Simulation summary

rev-vdW-DF2 gives the band of the O-H stretch of hydrogen-bonded OH bonded to Si (the higher in wavenumber of 2 such; one mode per cell) at the reacting site before the step O-H* + Si(nPr)(OMe)3 → O-Si(OMe)3* + C3H8 on amorphous SiO₂ slab bearing 4.1 OH per square nanometer of surface (computational cell 1.5 nm² in area) (remark: such values missed their lab check in r2SCAN+rVV10; one small patch, and a learned potential made the glass) a harmonic frequency of 3445 1/cm.